monoclinic indium gallium zinc oxide [P2/m, #10], magnesium replacing zinc next to the zinc vacancy (Mg_{Zn}–V_{Zn}), Ga and Zn ordered in rows, charge -1, spin 1/2, about C1 symmetry, nucleus: O with 2 Ga at 1.87 to 2.15 Å and 2 Zn at 2.00 to 2.03 Å, 2.53 Å from the atom with the most spin / DFT-HSE06 (remark: this charge is never the stable one) / principal ¹⁷O hyperfine value (smallest in size) 2.03 MHz / principal ¹⁷O hyperfine value (middle in size) 2.24 MHz / principal ¹⁷O hyperfine value (largest in size) -37.3 MHz / core-polarization part of the isotropic ¹⁷O hyperfine coupling 10.9 MHz